First-principles data

With DFT-r2SCAN, we obtain for Hf2ZnZr3 (P4/mmm, #123) a room-temperature resistivity of 69 μΩ cm.
Calculations on CaSbSc (P4/nmm, #129) with DFT-r2SCAN (remark: doubtful) yield a room-temperature resistivity of 88 μΩ cm.